When RbMnSbI6 (space group P312) is calculated with HSE06, the size of the largest magnetic moment inside any manganese atomic sphere is 4.63 μB.

When Mn2ZrF8 (space group #82) is calculated with HSE06, the size of the largest magnetic moment inside any manganese atomic sphere is 4.23 μB.

When CaFeSi2O6 (space group #2) is calculated with HSE06, the size of the largest magnetic moment inside any iron atomic sphere is 3.52 μB.

When MgV3O8 (space group #14) is calculated with HSE06, the size of the largest magnetic moment inside any vanadium atomic sphere is 0.71 μB and the size of the largest magnetic moment inside any oxygen atomic sphere is 0.10 μB.